Calculated properties

At the r2SCAN+rVV10 level, Hf₂N₂Po (P6₃/mmc, no. 194) shows a bulk modulus B of 141 GPa, a modulus of elasticity in shear of 63 GPa and a Young modulus of 164 GPa. At the r2SCAN+rVV10 level, AcN (P63mc) shows a bulk modulus B of 81 GPa, a modulus of elasticity in shear of 17 GPa and a Young modulus of 47 GPa.